| compound | case | method | remark | electron barrier shift ΔΦe at the upper interface (nonstoichiometric minus stoichiometric) [eV] |
|---|---|---|---|---|
| orthorhombic (Pca2_1) Hf0.5Zr0.5O2(001) ferroelectric capacitor with Ti-terminated TiN(111) electrodes at zero bias | 8 cation layers thick, ordered alloy, rock-salt TiN strained to match the film, abrupt interfaces, single domain, polarization referenced to cubic fluorite, 1/2 extra H per outermost cation at the top interface, polarization pointing toward that interface | r2SCAN+rVV10 | not checked against measurements; the reference film became distorted at an interface | 1.08 |